Sb5Se8(001) surface in F-43m, 17.5-Å-thick slab by DFT-PBEsol (remark: doubtful: the cells may differ in a second way, such as a distortion that only some of them made, so their differences needn't come from the stated change) -> E_vac − EF 4.77 eV